Formula & Space group & Method & Result \\
\hline
RhRb2F5 & P4/mmm & r2SCAN + spin-orbit coupling & spin-orbit-induced spin splitting in the valence band 0.00 meV; valence-band spin-splitting coefficient α 0.00 eV Å; spin splitting of the conduction band 0.00 meV; k-linear conduction-band spin-splitting coefficient 0.00 eV Å \\
Rh2NiSc & P4/mmm & DFT-r2SCAN & average interband contribution to Im(ε) in the 800–2500 nm range 52 \\
C12H10BrNO & P-1 & r2SCAN+rVV10 shifted to the HSE06 gap & refractive index in the long-wavelength limit 1.82; high-frequency relative permittivity 3.30; 589 nm refractive index 1.89; long-wavelength Δn 0.463; birefringence (λ = 589 nm) 0.566; Abbe no. 15 \\
Hf3ScY2N6 & C2/m & DFT-r2SCAN & mean atomic volume 12 Å³/atom \\
InNiCe & P-62m & DFT-r2SCAN & Ce 5d orbital occupancy per atom 2.4; cerium 5d band centre (filled states only, Fermi level at zero) -2.13 eV; Ce 4f orbital occupancy per atom 1.1; cerium 4f band centre (filled states only, Fermi level at zero) -0.40 eV; Ni 3d orbital occupancy per atom 8.9; nickel 3d band centre (filled states only, Fermi level at zero) -1.77 eV \\
HfLiCsS3 & Cmcm & DFT-r2SCAN & average Bader volume per Cs atom 35.6 Å^3; average Bader volume per Li atom 3.1 Å^3; average Bader volume per Hf atom 12.6 Å^3; average Bader volume per S atom 31.4 Å^3 \\
CeAg2CsF8 & I422 & DFT-r2SCAN & orbital-resolved DOS at E_F for Ag 4d (eV⁻¹ per Ag atom) 2.72; orbital-resolved DOS at E_F for Ce 5d (eV⁻¹ per Ce atom) 0.089; orbital-resolved DOS at E_F for Ce 4f (eV⁻¹ per Ce atom) 0.84; orbital-resolved DOS at E_F for F 2p (eV⁻¹ per F atom) 0.30 \\
NiAuAs4 & P21/c & DFT-r2SCAN & ΔH_f -0.1 eV/atom \\
Zr5As3S & P63/mcm & DFT-r2SCAN & spectral position of the reflectivity minimum 390 nm; minimum reflectance of the dip 37 % \\
IrNi4Co5 & P1 & DFT-r2SCAN & orbital-resolved DOS at E_F for Co 3d (eV⁻¹ per Co atom) 0.70; orbital-resolved DOS at E_F for Ni 3d (eV⁻¹ per Ni atom) 0.65; orbital-resolved DOS at E_F for Ir 5d (eV⁻¹ per Ir atom) 0.52 \\
Rh3TiHf4 & Pmmm & DFT-r2SCAN & resistivity × MFP, worst axis 19.5 ×10⁻¹⁶ Ω m² \\
CsAg2CuS2 & C2/m & r2SCAN+rVV10 & conduction-band effective mass 0.55 m_0 \\
β-MgC2O4·2H2O & Fddd & r2SCAN+rVV10 & density of states effective mass for electrons 4.9 m_0; electron effective density of states (Nc) at 300 K 2.7e+20 cm^-3; splitting between the lowest and second-lowest conduction bands 0.00 eV; effective mass of a hole (m*_h) 6.6 m_0; hole density-of-states effective mass 10 m_0; effective valence band density of states (300 K) 8.4e+20 cm^-3 \\
SrAcTcN4 & P21/m & DFT-r2SCAN & ΔH_f -0.9 eV/atom \\
Pt3CoCa2Ge4 & P-4m2 & DFT-r2SCAN & Ge 4p orbital occupancy per atom 3.1; germanium 4p band centre (filled states only, Fermi level at zero) -3.77 eV \\
In2MgSc & P4/mmm & DFT-r2SCAN & absorption cross section per particle volume (C_abs/V) for a small sphere immersed in water, 400 to 700 nm 15 μm²/μm³; absorption cross section per particle volume (C_abs/V) for a small sphere immersed in water, 700 to 1350 nm 4.4 μm²/μm³ \\